{"compound": "L12 ZrAl3", "space_group": "Pm-3m", "method": "GGA-PBE", "density [g/cm³]": 4.141, "mean distance to the nearest neighbour [Å]": 2.901, "lattice constant a [Å]": 4.102, "mean distance from the Al site to its 12 nearest neighbours [Å]": 2.901, "measured": "a = 4.073 Å (L1_2, metastable cubic phase); ZrAl3 (tetragonal, I4/mmm): density 4.1 g/cm³"}